Computed values

When tetragonal lanthanum vanadate is calculated with DFT-r2SCAN, the electronic permittivity by r2SCAN is 3.91.
When Cs4PbO3 [P2_1, monoclinic] is calculated with DFT-r2SCAN, the electronic permittivity by r2SCAN is 3.83.
When AlRh(BO3)2 [R-3, rhombohedral] is calculated with DFT-r2SCAN, the electronic permittivity by r2SCAN is 4.34.
We ran DFT-r2SCAN on Cs2CuScI6 [Fm-3m, cubic] and found that its electronic permittivity by r2SCAN is 5.02.
We ran DFT-r2SCAN on TlSr2SbO6 [R-3] and found that its electronic permittivity by r2SCAN is 4.61.
When tetragonal CsPb2Br5 is calculated with DFT-r2SCAN, the electronic permittivity by r2SCAN is 4.44.
When K2LuScS4 [P2/m, monoclinic] is calculated with DFT-r2SCAN, the electronic permittivity by r2SCAN is 4.81.
When HgAl2Te4 [P-42m, tetragonal] is calculated with DFT-r2SCAN, the electronic permittivity by r2SCAN is 8.44.